Simulation summary

Q: What does r2SCAN+rVV10 give for non-crystalline Se0.55Ge0.45 (remark: a learned potential made the glass; this method failed its lab check; its conductivities tend to be low)?
A: The 600 K thermal conductivity by the Allen-Feldman (AF) method is 0.199 W/m-K.

Task: estimate the r2SCAN+rVV10 result for non-crystalline Te0.77Ga0.17Se0.06 (remark: a learned potential made the glass; this method failed its lab check; its conductivities tend to be low).
Answer: 600 K thermal conductivity by the Allen-Feldman (AF) method 0.132 W/m-K

Q: What does r2SCAN+rVV10 give for amorphous Ti88Bi12 oxide (remark: a learned potential made the glass; this method failed its lab check; its conductivities tend to be low)?
A: The 100 K thermal conductivity by the Allen-Feldman (AF) method is 0.475 W/m-K, the 150 K thermal conductivity by the Allen-Feldman (AF) method is 0.709 W/m-K, the 200 K thermal conductivity by the Allen-Feldman (AF) method is 0.881 W/m-K, the 250 K thermal conductivity by the Allen-Feldman (AF) method is 1.00 W/m-K, the 400 K thermal conductivity by the Allen-Feldman (AF) method is 1.20 W/m-K and the 500 K thermal conductivity by the Allen-Feldman (AF) method is 1.26 W/m-K.

Task: estimate the r2SCAN+rVV10 result for non-crystalline Se0.37S0.24Ge0.2As0.19 (remark: a learned potential made the glass; this method failed its lab check; its conductivities tend to be low).
Answer: 600 K thermal conductivity by the Allen-Feldman (AF) method 0.162 W/m-K